DFT results

According to r²SCAN, Sn$_{6}$Ni$_{6}$Ca (Immm, no. 71) has a d$_{NN}$(Ni–Sn) of 2.63 Å and a d$_{NN}$(Ca–Sn) of 2.89 Å.
At the r2SCAN+rVV10 level, C$_{12}$H$_{16}$Br$_{4}$CuN$_{2}$ (P-1, no. 2) shows a d$_{NN}$(N–H) of 1.02 Å, a d$_{NN}$(H–C) of 1.08 Å, a first-neighbor distance r(C–C) of 1.37 Å and a d$_{NN}$(Cu–Br) of 2.35 Å.
According to r2SCAN+rVV10, C15H14BrMnN2O3S (P-1) has a d$_{NN}$(H–C) of 1.08 Å, a d$_{NN}$(C–O) of 1.15 Å, a d$_{NN}$(N–C) of 1.34 Å, a first-neighbor distance r(C–C) of 1.37 Å, a d$_{NN}$(C–S) of 1.71 Å and a d$_{NN}$(Mn–C) of 1.76 Å.
At the r2SCAN+rVV10 level, Cs$_{2}$KCmI$_{6}$ (Fm-3m, no. 225) shows a Cm–I nearest-neighbor distance of 3.04 Å, a d$_{NN}$(K–I) of 3.27 Å and a d$_{NN}$(Cs–I) of 4.46 Å.
According to r²SCAN, GaCoLa$_{2}$ (P2$_{1}$/m, no. 11) has a d$_{NN}$(Co–Ga) of 2.52 Å and a d$_{NN}$(La–Co) of 2.94 Å.
According to r²SCAN, LiNpAsO (P4/nmm) has a d$_{NN}$(Np–O) of 2.32 Å and a d$_{NN}$(Li–As) of 2.58 Å.
At the r²SCAN level, GaZn$_{2}$Hf (P4/mmm, no. 123) shows a d$_{NN}$(Hf–Ga) of 2.80 Å and a first-neighbor distance r(Zn–Zn) of 2.80 Å.
According to r²SCAN, Ba3Pd2Zn4 (C2/m) has a d$_{NN}$(Pd–Zn) of 2.58 Å, a d$_{NN}$(Ba–Zn) of 3.42 Å and a d$_{NN}$(Ba–Pd) of 3.45 Å.
According to r²SCAN, Mn$_{2}$La$_{2}$Ge$_{2}$N (C2/m, no. 12) has a d$_{NN}$(Mn–N) of 1.93 Å, a d$_{NN}$(Mn–Ge) of 2.55 Å and a d$_{NN}$(La–N) of 2.71 Å.
At the r²SCAN level, Hg$_{3}$O$_{5}$As (P2$_{1}$/c, no. 14) shows a d$_{NN}$(As–O) of 1.68 Å and a d$_{NN}$(Hg–O) of 2.05 Å.
At the r²SCAN level, Cu$_{4}$RhNi$_{4}$ (I4/mmm, no. 139) shows a first-neighbor distance r(Cu–Cu) of 2.49 Å, a d$_{NN}$(Ni–Cu) of 2.52 Å and a d$_{NN}$(Ni–Rh) of 2.52 Å.
At the r²SCAN level, Rh$_{3}$PbRb$_{2}$F$_{12}$ (R-3m, no. 166) shows a d$_{NN}$(Rh–F) of 1.99 Å, a d$_{NN}$(Pb–F) of 2.54 Å and a d$_{NN}$(Rb–F) of 2.77 Å.
At the r2SCAN+rVV10 level, C$_{15}$H$_{14}$N$_{2}$ (Fdd2, no. 43) shows a d$_{NN}$(C–H) of 1.08 Å, a d$_{NN}$(C–N) of 1.16 Å and a first-neighbor distance r(C–C) of 1.38 Å.
According to r2SCAN+rVV10, Ba2La4Sb3N2 (I4/mmm) has a d$_{NN}$(La–N) of 2.53 Å, a d$_{NN}$(Ba–N) of 2.74 Å and a d$_{NN}$(La–Sb) of 3.35 Å.
At the r2SCAN+rVV10 level, Pu$_{2}$YRb$_{3}$Te$_{6}$ (C2/m, no. 12) shows a d$_{NN}$(Y–Te) of 3.11 Å, a d$_{NN}$(Pu–Te) of 3.16 Å and a d$_{NN}$(Rb–Te) of 3.62 Å.
At the r²SCAN level, ZnZrMg$_{2}$ (Pmmm, no. 47) shows a first-neighbor distance r(Mg–Mg) of 2.95 Å and a d$_{NN}$(Zr–Zn) of 2.95 Å.